DFT results

HSE06 hybrid DFT predicts that ZnRb2Cl2Br2 (I4/mmm) has a theoretical smallest direct gap of 4.257 eV.
HSE06 hybrid DFT gives BeMgSn2As4 (I-42m) a theoretical smallest direct gap of 0.893 eV.
HSE06 hybrid DFT gives LiNbO2 (P63/mmc) (-2% biaxial strain in the (10-10) plane) a theoretical smallest direct gap of 2.260 eV, an energy relative to the unstrained cell of 9.486 meV/atom and a mean in-plane stress, positive in tension of -8.354 GPa.
HSE06 hybrid DFT predicts that RbCsSeF6 (P3m1) has a theoretical smallest direct gap of 6.158 eV, a shear modulus (Hill average) of 6.53 GPa, a Young's modulus (Hill average) of 17.67 GPa, a Poisson's ratio (Hill average) of 0.353, a longitudinal speed of sound in a polycrystal of 2.655 km/s and a transverse speed of sound in a polycrystal of 1.266 km/s.
r2SCAN+D3(BJ)-ATM predicts that chalcostibite copper antimony disulfide (-0.8% (001) biaxial strain) has a theoretical smallest direct gap of 1.134 eV. Experiment gives unstrained CuSbS2 (Pnma) a smallest direct gap of 1.6 eV (300 K, optical absorption).
DFT-LDA predicts that Rb2TeBr4I2 (C2/m) has a theoretical smallest direct gap of 1.992 eV.
HSE06+D3(BJ) predicts that Sb2Te3 (antimony telluride) (P-1) has a theoretical smallest direct gap of 0.831 eV.
DSH gives MgCdHgZnTe4 (Pm) a theoretical smallest direct gap of 1.858 eV.